Calculated properties

At the PBEsol level, Ni2Co9Fe [P3m1] (remark: without LO-TO splitting) shows a top zone-centre optical mode of 300 1/cm.
According to PBEsol, CdPb2SnS4 [C2/m] (remark: without LO-TO splitting) has a top zone-centre optical mode of 239 1/cm.
At the r²SCAN level, TaNa2CsSe4 [I-42m] (remark: without LO-TO splitting) shows a top zone-centre optical mode of 275 1/cm.
According to PET-OMAD-S (machine-learned potential), Ge4SeTe3 [Cm] (remark: without LO-TO splitting) has a top zone-centre optical mode of 180 1/cm.
According to PET-OMat-S (machine-learned potential), Pd2Co3Pt2Ni [I-4m2] (remark: without LO-TO splitting) has a top zone-centre optical mode of 231 1/cm.
At the PBEsol level, Pd3Se2 [R32] (remark: without LO-TO splitting) shows a top zone-centre optical mode of 223 1/cm.
At the PET-OMat-S (machine-learned potential) level, Mn2Mg2S3Te [R3m] (remark: without LO-TO splitting) shows a top zone-centre optical mode of 355 1/cm.
At the rVV10 level, C12H24MnN6O2S4 [P21/c] (at 2 GPa) (remark: without LO-TO splitting) shows a top zone-centre optical mode of 3350 1/cm.